Simulation summary

Formula; Symmetry; System; experimental value; Method; Remark; Result
tetragonal BaC4O4; I4/mcm, No. 140; -; -; r²SCAN+rVV10; with a line 89% as strong at 161 cm⁻¹; frequency of the most intense Raman mode in the 120–400 cm⁻¹ range 193 cm-1
cubic MnSe4Zn3; P-43m, No. 215; -; -; HSE06; -; "computed smallest direct gap 2.41 eV; computed band gap including spin-orbit coupling 2.34 eV"
orthorhombic MgO3Si; Pbcn, No. 60; -; "shear modulus = 63 GPa (protoenstatite, 298 K, isotropic average); MgO3Si (phase not stated): Young's modulus = 90 GPa (ceramic)"; r²SCAN; -; "shear modulus μ 70 GPa; E 174 GPa"
tetragonal Sr5Tl4Zn; P4/mmm, No. 123; -; -; r²SCAN; -; "shear modulus μ 19 GPa; E 47 GPa"
tetragonal Ba4BrSe3; I4/mmm, No. 139; -; -; r²SCAN+rVV10; -; "shear modulus μ 21 GPa; E 54 GPa"
tetragonal CuGa4Pt; P4/mmm, No. 123; -; -; r²SCAN; -; r2SCAN resistivity of a square wire of width 8 nm at 300 K 20.6 uOhm cm
LaWN3; R3c; (01-12) surface; -; r²SCAN; may be polar; surface energy γ 1.7 J m⁻²
tetragonal BC2Y2; I4/mmm, No. 139; (105) surface plane; -; r²SCAN; -; vacuum work function 2.8 eV
orthorhombic ClGdTe; Pmmn, No. 59; -; -; r²SCAN; -; "site magnetic moment (max.) 6.96 μB; saturation magnetization 0.00 T; lowest energy among non-FM spin configurations, referenced to FM -5 meV per magnetic atom"
triclinic K4O21Te2U5; P-1, No. 2; -; -; HSE06; -; computed E_gap 3.8 eV
orthorhombic GeMn5; Cmmm, No. 65; -; -; r²SCAN; the magnetic order is undecided; net spin moment 0.0 μB per atom
NiSn; P63/mmc; -; -; r²SCAN, quasi-harmonic to first order; -; "α_V/3 at 300 K (r2SCAN) 11.5 10⁻⁶/K; average linear thermal expansion coefficient from 300 to 1000 K calculated with r2SCAN 12.1 10⁻⁶/K; r2SCAN Grüneisen parameter γ at 300 K 1.81; constant-volume thermal pressure coefficient at 300 K from the r2SCAN functional 4.22 MPa/K"